Simulation summary

Crystal & Functional & Remark & E$_{a}$ along the proposed path (from the adsorbed reactant) [eV] & Highest energy on the proposed pathway, relative to the vapor-phase reactant [eV] \\
\hline
Cl–H bond cleavage in adsorbed HCl on Mo(321), leaving Cl* and H* & RPBE//rev-vdW-DF2 & no saddle, as the path falls straight to the products; the top lies below the separated reactants or products & -0.01 & 0.02 \\